When an ordered alloy with Sb on 1 of 4 As sites in GaAs in F-43m (neutral Ga4As3Sb cell of symmetry P-43m, in tension along [111], other stresses relaxed) is calculated with DFT-r2SCAN, the separation of the gallium–arsenic neighbours most extended by the load at 0% applied tensile strain is 2.481 Å, the separation of the gallium–arsenic neighbours most extended by the load at 1% applied tensile strain is 2.497 Å, the separation of the gallium–arsenic neighbours most extended by the load at 2.5% applied tensile strain is 2.523 Å, the separation of the gallium–arsenic neighbours most extended by the load at 5% applied tensile strain is 2.571 Å, the separation of the gallium–arsenic neighbours most extended by the load at 7.5% applied tensile strain is 2.625 Å and the separation of the gallium–arsenic neighbours most extended by the load at 10% applied tensile strain is 2.689 Å.